{"formula": "oxygen interstitial close to the amorphous SiO2/amorphous InGaZnO4 interface", "case": "4.7 Å into the amorphous InGaZnO4 from interface 1, bonded to 1 In + 1 O + 1 Zn at charge +2, bonded to 1 Ga + 1 In + 1 Zn at charge -2, Fermi level at the VBM of amorphous InGaZnO4, against O2 molecules", "xc": "HISS", "remark": "one site in one model; not converged with the cell's size; its depth differs with its charge; not checked against measurements", "formation energy (q = +1) [eV]": -0.67}
{"formula": "Mo(NH3)P(PF3)3 bound to the (001) face of β-Mo2N terminated by both molybdenum and nitrogen", "xc": "r²SCAN+rVV10//rev-vdW-DF2", "remark": "the same calculation in rev-vdW-DF2 missed its lab check; some starts fell apart, so it may be short-lived", "formation energy referenced to solid Mo and gas-phase HF, PH3, NH3 and H2 [eV]": -11.23}